{"formula": "ordered TaW0.5Mo0.5P2", "sg": "#187", "case": "neutral P vacancy defect (Vac_P) (next to 3 Mo and 3 Ta), 32 atoms/cell", "xc": "r²SCAN", "density of states N(E) averaged over approximately EF ± 0.4 eV [states/eV per atom]": 0.465}
{"formula": "K2AcLaS4", "sg": "#10", "case": "neutral Ac vacancy defect (Vac_Ac), 32 atoms/cell", "xc": "optPBE-vdW", "computed widest band gap in the vicinity of the Fermi level [eV]": 2.674, "computed energy gap between occupied and unoccupied states [eV]": 0.000}
{"formula": "MgSn2O3", "sg": "#59", "case": "neutral O interstitial (O_i), 24 atoms/cell", "xc": "HSE06+D3(BJ)", "computed widest band gap in the vicinity of the Fermi level [eV]": 2.085, "computed energy gap between occupied and unoccupied states [eV]": 2.085}
{"formula": "(10-10) TaNiGa surface", "sg": "#189", "case": "5.4 Å thick layer", "xc": "r²SCAN", "surface energy γ [J/m^2]": 2.8}
{"formula": "Ir4Sb3AsTe4", "sg": "#1", "xc": "r2SCAN0", "remark": "doubtful: it includes the strain energy of another functional's geometry", "E_mix (ref. IrAsTe and IrSbTe, both Pca21) [meV atom⁻¹]": 20.21}
{"formula": "(100) Ga4GeSb2Te surface", "sg": "#121", "case": "15.1 Å thick layer", "xc": "r²SCAN", "computed Eg (direct) [eV]": 0.502}
{"formula": "(11-20) AgTlO2 surface", "sg": "#166", "case": "6.9 Å thick layer", "xc": "HSE06", "remark": "doubtful: this k-mesh is coarse for a metal", "ionization potential [eV]": 5.9}
{"formula": "Cd3S2Se", "sg": "#146", "case": "Sb substituting for Se (Sb_Se) (site 2 of 2), substitution level 1/4", "xc": "vdW-DF2", "remark": "doubtful: the moment doesn't fit the electron count, so bands are partly filled on this k-mesh", "total magnetization of the cell [Bohr magnetons]": 0.751, "largest local magnetic moment (spin contribution) [Bohr magnetons]": 0.159}
{"formula": "phosphorus pentabromide (PBr5)", "sg": "#57", "case": "(001) surface, 8.4 Å thick layer", "xc": "r²SCAN", "remark": "doubtful: it includes the strain energy of another functional's geometry", "surface energy γ [J/m^2]": 0.1}
{"formula": "Co4CuAg5Al4", "sg": "#2", "xc": "MACE-MPA-0 (machine-learned potential)", "shear modulus (VRH average) [GPa]": 39.92, "Young's modulus E in the Hill approximation [GPa]": 106.9, "highest Γ-point phonon frequency of the simulation cell [1/cm]": 336.9, "isotropic Poisson ratio (VRH)": 0.339, "speed of sound (longitudinal, polycrystalline) [km s⁻¹]": 4.564, "shear sound speed (polycrystalline) [km s⁻¹]": 2.254}
{"formula": "RhCo4Ga5", "sg": "#123", "case": "neutral Rh vacancy defect (Vac_Rh), 40 atoms/cell", "xc": "r2SCAN+rVV10", "density of states N(E) averaged over approximately EF ± 0.4 eV [states/eV per atom]": 0.451, "degree of spin polarisation around EF [%]": 13.88, "total magnetization of the cell [Bohr magnetons]": 8.072, "largest local magnetic moment (spin contribution) [Bohr magnetons]": 0.746}
{"formula": "TiAlV2C4", "sg": "#2", "case": "neutral vanadium vacancy defect (Va_V), 32-atom supercell, referenced to the pure elements", "xc": "SevenNet-0 (machine-learned potential)", "formation energy [eV]": 5.0}
{"formula": "Ti3MoCo2Si3", "sg": "#38", "xc": "PBEsol", "remark": "without LO-TO splitting", "maximum zone-center phonon frequency (no LO-TO splitting) [1/cm]": 461}
{"formula": "Mg4NiO5", "sg": "C2/m", "case": "(100) surface, 17.1 Å film", "xc": "vdW-DF-cx", "E_vac − EF [eV]": 3.7}
{"formula": "Sc2Pd4ZnIn", "sg": "R-3m", "case": "(10-10) surface, 5.2 Å film", "xc": "r²SCAN", "surface energy γ [J/m^2]": 1.4}
{"formula": "Tl2MnBr2Cl4", "sg": "#139", "xc": "PET-OMat-S (machine-learned potential)", "volume [Å³ per atom]": 29}
{"formula": "Al5S6", "sg": "C2/m", "xc": "LDA", "computed Eg [eV]": 0.0}
{"formula": "MgPtSn", "sg": "#189", "xc": "PET-OMat-S (machine-learned potential)", "remark": "without LO-TO splitting", "maximum zone-center phonon frequency (no LO-TO splitting) [1/cm]": 242}
{"formula": "In4Pb3GeTe4", "sg": "#6", "xc": "rVV10", "remark": "doubtful: the cell and its end members may not have kept one structure", "E_mix (ref. InGeTe and InPbTe, both R-3m) [meV atom⁻¹]": 2.958}
{"formula": "Heusler Co2MnGa", "sg": "Fm-3m", "case": "Ru substituting for Ga, 1 in 8", "xc": "r²SCAN", "substitution energy [eV]": 0.9}
{"formula": "Mn4CuS8", "sg": "F-43m", "case": "(001) surface, 9.2 Å film", "xc": "PBEsol", "remark": "not the ground state; doubtful", "surface energy γ [J/m^2]": 0.2}
{"formula": "Ir4Rh", "sg": "#12", "xc": "HSE06", "density of states N(E) averaged over approximately EF ± 0.4 eV [states/eV per atom]": 0.769}
{"formula": "SnGe2Te3", "sg": "#8", "case": "C substituting for Ge (C_Ge) (site 4 of 4), substitution level 1/12", "xc": "r2SCAN+rVV10+SOC", "remark": "doubtful: it includes the strain energy of another functional's geometry", "substitution energy [eV]": 4.1}
{"formula": "sodium hydrosulfide (NaHS)", "sg": "#160", "case": "Sb substituting for S (Sb_S), substitution level 1/12", "xc": "r²SCAN", "a [Å]": 4.479, "lattice constant c [Å]": 9.145, "average nearest-neighbor distance at the doped site [Å]": 1.711, "atomic volume change ΔΩ/Ω0 [%]": 4.132}